DFT results

Within r2SCAN+rVV10, Mn2CrSbS6 (Imma) is found to have a calculated band-gap energy of 0.00 eV.
The (103) surface of Th2CrN4 (I4/mmm) was studied in DFT (r2SCAN), where its WF equals 4.15 eV.
Pd5B (P2_1/c) was studied in DFT (r2SCAN), where its shear modulus μ equals 44 GPa and its Young's modulus E equals 121 GPa.
Within DFT (r2SCAN), Ta2Ba4O9 (Pnma) (no spin) is found to have a volumetric mass density of 7.14 g/cm^3 and an E_coh per atom of 6.50 eV atom⁻¹.
Os3MnLi (P-3m1) was studied in DFT (r2SCAN), where its volume equals 14.6 Å^3/atom.
Within r2SCAN+rVV10, GeNb2O7 (I4/mcm) is found to have a magnetic moment of 0.00 Bohr magnetons per atom.
FeMgAs (P4/nmm) was studied in DFT (PBEsol), where its enthalpy of formation equals -0.35 eV atom⁻¹.
Within r2SCAN+rVV10, SnZn4O5 (Iba2) is found to have a volume of 13.4 Å^3/atom.
Within DFT (r2SCAN), InGd3O6 (R-3) is found to have a maximum local magnetic moment of 6.84 μ_B, a magnetic polarization J of 0.00 T and an energetic preference for ferromagnetism over the lowest-lying alternative ordering of -3 meV per magnetic atom.
LaRuSiO5 (C2/c) was studied in DFT (r2SCAN), where its volume equals 12.3 Å^3/atom.
Within DFT (r2SCAN), Nb3Ti2C (P-1) is found to have a volumetric mass density of 6.88 g/cm^3, an energy relative to competing phases of 39 meV/atom, an E_coh per atom of 6.38 eV atom⁻¹ and a DOS at EF of 0.95 per eV per atom.
Within hybrid DFT (HSE06), Rb2AgO4N (Pmm2) is found to have a calculated min. direct gap of 1.61 eV.
AlSrO2F (P-42_1m) was studied in DFT (r2SCAN), where its volume equals 14.9 Å^3/atom.
Within a photovoltaic cell's simulation (drift-diffusion, with HSE06's gap and AMSET on r2SCAN's bands), chalcopyrite CuGaS2 (I-42d) (light: 520, lifetime: 1, gap: HSE06, bands: semilocal) is found to have a monochromatic cell efficiency η at 520 nm of 59.2 %, an open-circuit photovoltage under laser excitation at 520 nm of 1.68 V, an Isc per watt of incident laser power at 520 nm of 412 mA/W and a FF (laser, λ = 520 nm) of 85 %.
SnIrZr2 (Pnma) was studied in DFT (r2SCAN), where its enthalpy of formation equals -0.77 eV atom⁻¹.
4H-carborundum was studied in DFT (r2SCAN), where its volumetric mass density equals 3.22 g/cm^3, its energy relative to competing phases equals -299 meV/atom and its E_coh per atom equals 6.44 eV atom⁻¹. In the lab, it shows a density of 3.211 g/cm³ (4H). In the lab, SiC (β (cubic), F-43m) shows a cohesive energy of 6.34 eV per atom.
Within DFT (PBEsol), YMnC2 (Amm2) is found to have a volumetric mass density of 5.77 g/cm^3, an energy relative to competing phases of 56 meV/atom and a DOS at EF of 0.26 per eV per atom.
Within r2SCAN+rVV10, Mn3SiBi2 (Amm2) is found to have a maximum local magnetic moment of 3.62 μ_B, a magnetic polarization J of 0.13 T, an abs(P(EF)) of 32 % and an energetic preference for ferromagnetism over the lowest-lying alternative ordering of -138 meV per magnetic atom.
Within r2SCAN+DMFT at 600 K with a fixed double counting, paramagnetic, Rh2CoFe6 (I4/mmm) (double counting: fixed, bands: r2scan, kelvin: 600) is found to have a DMFT-calculated electronic gap of the paramagnet of 0.0 eV, a maximum persistent local moment μ_loc (one Cartesian component, paramagnetic DMFT) of 2.40 μ_B and a largest single-axis instantaneous local moment from dynamical mean-field theory of 2.69 μ_B.
V3Sc5Ca (P2_1/c) was studied in DFT (r2SCAN), where its magnetic moment equals 0.31 Bohr magnetons per atom.
Within DFT (r2SCAN), Ru6Si (Amm2) is found to have a volume of 13.3 Å^3/atom.
NbCr2O6 (P2_1) was studied in r2SCAN+U (remark: the magnetic order is undecided), where its maximum local magnetic moment equals 2.16 μ_B, its magnetic polarization J equals 0.61 T, its abs(P(EF)) equals 100 % and its energetic preference for ferromagnetism over the lowest-lying alternative ordering equals 1 meV per magnetic atom.
PtNi4Co3 (P4/mmm) was studied in DFT (r2SCAN), where its magnetic moment equals 1.17 Bohr magnetons per atom.
OsInO4 (P2/c) was studied in DFT (r2SCAN), where its maximum local magnetic moment equals 1.21 μ_B, its magnetic polarization J equals 0.00 T and its energetic preference for ferromagnetism over the lowest-lying alternative ordering equals -102 meV per magnetic atom.